r2SCAN+rVV10 gives Sc- and Mo-codoped o-HfO2 (Pca2₁), Sc at 12.5% and Mo at 6.25% of the cation sublattice (stress-free, one quasi-random Hf26Sc4Mo2O64 cell, single domain, axis 1 the long one and 3 along the polarization as counted from fluorite) (remark: not checked against measurements) a piezoelectric coefficient d33 of -2.3 pm/V, a piezoelectric coefficient d31 of -5.3 pm/V, a piezoelectric coefficient d32 of -2.1 pm/V, a piezoelectric coefficient d15 of -5.0 pm/V, a piezoelectric coefficient d24 of 6.7 pm/V and a clamped-film piezoelectric coefficient d33,f along c of -4.25 pm/V.
r²SCAN gives wurtzite ZnS with Mg on 50% of the cation sites (stress-free, one quasi-random Zn24Mg24S48 cell, single domain) (remark: not checked against measurements) a piezoelectric coefficient d33 of 5.8 pm/V, a piezoelectric coefficient d31 of -2.9 pm/V, a piezoelectric coefficient d15 of -7.0 pm/V and a clamped-film piezoelectric coefficient d33,f along c of 3.55 pm/V.